substitutional As at a site 4.0 Å below the Rh(110) surface by BEEF-vdW on rescaled rev-vdW-DF2 geometries (remark: the same calculation in rev-vdW-DF2 missed its lab check on pure metals) => As-on-Rh defect formation energy E_f (chemical potentials: gas-phase AsH3 − 3/2 H2 for As, elemental solid for Rh) -0.97 eV, segregation energy ΔE_seg referenced to a like site 5.2 Å beneath the surface (negative values favour this site) -0.03 eV
Si-terminated IrSi(011) slab with one Ni atom substituted for Si in its uppermost atomic plane, cell edges b₀ < a₀ < c₀ by BEEF-vdW on rescaled rev-vdW-DF2 geometries (remark: the same calculation in rev-vdW-DF2 missed its lab check on pure metals) => Ni-for-Si replacement energy (reference states: ferromagnetic solid for Ni, elemental solid for Si) 1.97 eV, segregation energy ΔE_seg referenced to a like site 4.5 Å beneath the surface (negative values favour this site) -0.65 eV